Simulation summary

Crystal  Symmetry  Method  Result
GeSiO4  I-4  GGA-PBE  mass per unit volume 2.86 g/cm3; signed distance to the hull of all other phases (positive above) 13 meV/atom; E<sub>coh</sub> 5.64 eV/atom
CsIr<sub>2</sub>SbAs  P4/nmm  r²SCAN  volume 26.1 Å³ per atom
PtSi2O6  P42/mnm  HSE  theoretical minimum direct band gap 3.80 eV
RbAg<sub>2</sub>As  I4<sub>1</sub>/amd  HSE  theoretical E<sub>g</sub> 0.90 eV